Q: What does r2SCAN meta-GGA give for Zn3Cd3SeSTe4 (space group #8)?
A: The formation energy is -0.61 eV per atom.

Q: What does DFT (PBEsol) give for the (010) surface of V2FePt3 (space group Cmmm) (5.7 Å film) (remark: not the ground state; doubtful)?
A: The specific surface energy is 2.70 J/m².

Q: What does r2SCAN+D3(BJ) give for a neutral Cs vacancy (13-fold site) in Cs3Na3As2 (space group R-3m) (32-atom cell)?
A: The total spin moment m$_s$ of the cell is 1 μ_B and the largest atomic spin magnetic moment is 0.136 μ_B.

Task: estimate the DFT-LDA result for RuTa$_5$(100) surface (space group C2/m, no. 12) (9.7 Å thick).
Answer: calculated band-gap energy 0.00 eV